KF [Fm-3m] was studied in PBEsol (remark: doubtful), where its hole eff. mass (directional harmonic avg.) equals 2.660 m0.
Within PBE, Ba<sub>3</sub>SnTi<sub>2</sub>O<sub>9</sub> [P4/mmm] (+1.6% uniaxial strain along [001]) is found to have a hole eff. mass (directional harmonic avg.) of 1.293 m0, a strain energy of 2.149 meV/atom and an axial stress under uniaxial loading (tensile positive) of 3.255 GPa.
hexagonal diamond Si [P63/mmc] (+1% biaxial strain in the (10-10) plane, other dimensions held) was studied in SCC-DFTB (tight binding), where its hole eff. mass (directional harmonic avg.) equals 0.188 m0, its strain energy equals 3.034 meV/atom and its direction-averaged in-plane stress σ<sub>ip</sub> (positive for tension) equals 2.342 GPa. As measured, unstrained Si (diamond, Fd-3m) has a hole mass of 0.52 m_e (300 K).
InGaSe<sub>2</sub> [P3m1] (+1.5% biaxial strain in the (0001) plane, other dimensions held) was studied in r2SCAN+D3(BJ), where its hole eff. mass (directional harmonic avg.) equals 0.270 m0, its strain energy equals 3.647 meV/atom and its direction-averaged in-plane stress σ<sub>ip</sub> (positive for tension) equals 1.510 GPa.
Ni3SO6 [R3] was studied in PBEsol (remark: not the ground state; doubtful), where its hole eff. mass (directional harmonic avg.) equals 3.557 m0.
Within PBEsol, Sc<sub>3</sub>InGa<sub>2</sub>N<sub>6</sub> [Cm] (+1.5% biaxial strain in the (001) plane, other dimensions held) (remark: doubtful) is found to have a hole eff. mass (directional harmonic avg.) of 0.664 m0.
Within PBE, ZnY<sub>2</sub>Se<sub>4</sub> [I-42m] is found to have a hole eff. mass (directional harmonic avg.) of 0.919 m0.
33R-SiC [R3m] (-1% uniaxial strain along [1-100]) was studied in PBE, where its hole eff. mass (directional harmonic avg.) equals 0.674 m0, its strain energy equals 1.520 meV/atom and its axial stress under uniaxial loading (tensile positive) equals -4.631 GPa. Experimentally, unstrained SiC (4H, P63mc) has a hole mass of 1 m_e (density-of-states).
La<sub>2</sub>Se<sub>3</sub> [R-3m] was studied in PBE+D3(BJ), where its hole eff. mass (directional harmonic avg.) equals 0.802 m0.
Within TPSS, GaAlAs<sub>2</sub> [Cm] (+1.6% uniaxial strain along [100]) is found to have a hole eff. mass (directional harmonic avg.) of 0.172 m0.
Sc<sub>2</sub>Al<sub>3</sub>BN<sub>6</sub> [Cm] was studied in GLLB-SC, where its hole eff. mass (directional harmonic avg.) equals 1.835 m0.
Within r2SCAN+D3(BJ), CuBiTe<sub>2</sub> [Pnma] is found to have a hole eff. mass (directional harmonic avg.) of 0.669 m0.
Within mBJ, alpha-SnCN2H5I3 [Amm2] (+1.5% uniaxial strain along [010]) is found to have a hole eff. mass (directional harmonic avg.) of 0.132 m0.
W<sub>2</sub>Mo<sub>2</sub>S<sub>5</sub>Se<sub>3</sub> [Pm] (-1.2% uniaxial strain along [100]) was studied in PBE+D3(BJ), where its hole eff. mass (directional harmonic avg.) equals 0.813 m0, its strain energy equals 1.822 meV/atom and its axial stress under uniaxial loading (tensile positive) equals -2.571 GPa.
Within r²SCAN, cubic SrTiO3 [Pm-3m] (+2% biaxial strain in the (001) plane) (remark: doubtful) is found to have a hole eff. mass (directional harmonic avg.) of 1.221 m0.
Within PBEsol+D3(BJ), KInSe<sub>2</sub> [I-42d] (+2% biaxial strain in the (001) plane, other dimensions held) is found to have a hole eff. mass (directional harmonic avg.) of 0.633 m0.
Sn<sub>2</sub>Zn<sub>2</sub>S<sub>3</sub>Se [P3m1] was studied in PBEsol, where its hole eff. mass (directional harmonic avg.) equals 0.498 m0.
Within PBEsol, Ga<sub>5</sub>AlP<sub>3</sub>As<sub>3</sub> [Pmm2] is found to have a hole eff. mass (directional harmonic avg.) of 0.173 m0, a VRH shear modulus G of 47.10 GPa and a Hill-averaged Young's modulus of 117.5 GPa.
Ga8PAs7 [Pm] was studied in PBE, where its hole eff. mass (directional harmonic avg.) equals 0.054 m0.
Pb<sub>2</sub>ZrSnO<sub>6</sub> [Pmm2] (+2.4% biaxial strain in the (010) plane) was studied in PBEsol, where its hole eff. mass (directional harmonic avg.) equals 0.623 m0 and its direction-averaged in-plane stress σ<sub>ip</sub> (positive for tension) equals 5.365 GPa.
Within PBE+U, Li<sub>2</sub>CuF<sub>4</sub> [P2<sub>1</sub>/c] is found to have a hole eff. mass (directional harmonic avg.) of 4.077 m0 and a max. atomic spin moment m<sub>s</sub> of 0.810 Bohr magnetons.
Within PBE, WMoS<sub>2</sub>Se<sub>2</sub> [P-6m2] is found to have a hole eff. mass (directional harmonic avg.) of 0.730 m0.
GaAlS3 [Pmn21] was studied in PBE+D3(BJ), where its hole eff. mass (directional harmonic avg.) equals 1.184 m0.
Within vdW-DF2, WMo<sub>2</sub>S<sub>6</sub> [Cm] (+3% biaxial strain in the (001) plane, other dimensions held) is found to have a hole eff. mass (directional harmonic avg.) of 0.832 m0.